bare W(110), ordered monolayer of the carboxylic acid C3H6O2 (R-COOH → RCOO* + ½ H2, R = ethyl)
functional: rev-vdW-DF2
remark: not checked against measurements; a small difference, which magnifies errors; at one density or more, a carboxylate has bent over, and binds through its carbon too
reaction energy per added molecule (on going from 3.54 to 4.04 per nm², negative if favourable): -1.7 eV

amorphous In-Ga-Zn oxide (In:Ga:Zn = 10:1:1), O atom (bonded to 2 In and 1 Zn; 3.67 Å from the defect) at interstitial H (charge -1; as a hydroxyl; nearest metals In at 2.6 Å, In at 2.6 Å, In at 2.8 Å, In at 2.9 Å and Zn at 2.9 Å)
functional: r2SCAN meta-GGA
remark: not checked against measurements; a learned potential made the glass; metals trap two of the electrons, and in HSE06 such forms are almost never as stable as charge +1; includes a lasting rearrangement of the glass; without the cell's charged background, about 0.2 eV higher per unit of positive charge; with the core hole its sign may differ
initial-state O 1s binding-energy shift (relative to its element's mean in the defect-free film): -0.78 eV
initial-state O 1s binding-energy shift (relative to the same atom without the defect): -0.01 eV

Ru(CH2CHCHCH2)(PhEt) adsorbed on Ru(0001) precovered with 5.0 O per nm², 1.59 nm² cell, PhEt: ethylbenzene
functional: optB88-vdW//rev-vdW-DF2
remark: the same calculation in rev-vdW-DF2 missed its lab check on clean surfaces; a pose with a barely broken bond is lower; an adsorbed state may be short-lived; a bond is so stretched that an adsorbate may be little more than its pieces
change in adsorption energy from the clean surface (positive if weaker): 0.87 eV

first-order saddle point in the aqueous H3O⁺ acid hydrolysis of the Al-O bond of the AlCl2(H2O)-OAl(OH)2(H2O) cluster modelling Al2O3, 3 further explicit waters, etchant at 1 mol/L, hydrolysis; at this point: Al-O breaks
functional: B3LYP-D4/C-PCM
Al-O distance (bond to the leaving group): 2.930 Å
magnitude of the imaginary frequency: 56 cm-1

aluminum and niobium co-doped HfO2, antipolar orthorhombic phase (Pbca), at 6.25% and 6.25% of cation sites, respectively, coherent with the (001) plane of the polar phase at +2% biaxial strain, in its own most stable orientation, one SQS supercell (Hf28Al2Nb2O64)
functional: DFT-LDA
remark: not checked against measurements
energy relative to the monoclinic film: 79.3 meV per formula unit

the reaction SiH4* → SiH3* + H* on Co/Si-terminated CoSi(100) precovered with 3.2 Me-amd per nm², 1.56 nm² cell, Me-amd: N,N'-dimethylacetamidinate
functional: harmonic transition-state theory on RPBE//rev-vdW-DF2
remark: the layer has a lower arrangement that the search missed
log10 of the reaction probability per collision from the gas (300 °C, if the layer doesn't block it): -9.5

Br-capped Si(100)-(2×1) dimer surface, one Br per dimer atom, after F substitution of 3.4 Br per square nanometre, A = 1.18 nm² per surface cell
functional: HSE06//r2SCAN+rVV10
remark: r2SCAN+rVV10 missed its lab check on level shifts
highest occupied level of the slab's upper half (relative to vacuum): -6.60 eV
lowest unoccupied level of the slab's upper half (relative to vacuum): -4.90 eV

SiHCl3 adsorbed on Ni/Si-terminated NiSi(010) (axes b < a < c)
functional: optB88-vdW//rev-vdW-DF2
remark: the same calculation in rev-vdW-DF2 missed its lab check on binding energies; some starts fell apart, so it may be short-lived
harmonic free energy of adsorption at 10 Pa (200 °C): 0.30 eV
harmonic free energy of adsorption at 10 Pa (300 °C): 0.56 eV
harmonic free energy of adsorption at 10 Pa (400 °C): 0.82 eV